[GGA-PBE] cadmium arsenide (CdAs) (Pbca), (001) surface, 12.2 Å thick film: surface energy = 0.3 J/m²